Simulation summary

rhombohedral Ca3Pm3TlSnN2 [R-3m, No. 166] was studied in r²SCAN+rVV10, where its bulk modulus equals 71 GPa.
Within r2SCAN, Ca2MgP2 [Cmc21] is found to have a bulk modulus of 53 GPa.
tetragonal AgAs3 [I-42d, No. 122] was studied in r²SCAN+rVV10, where its bulk modulus equals 64 GPa.
Within r²SCAN+U, Li2FeCrO4 [I-4m2] is found to have a bulk modulus of 149 GPa.
triclinic SrAlSi5O2N7 [P1, No. 1] was studied in r²SCAN+rVV10, where its bulk modulus equals 147 GPa.
hexagonal Ti3CrAl2N2 [P6_3/mmc, No. 194] was studied in r2SCAN, where its bulk modulus equals 153 GPa.
Within r2SCAN, trigonal Cs2PtF6 [P-3m1, No. 164] is found to have a bulk modulus of 25 GPa.
ZrTi5C6 [C2/m] was studied in r2SCAN, where its bulk modulus equals 254 GPa.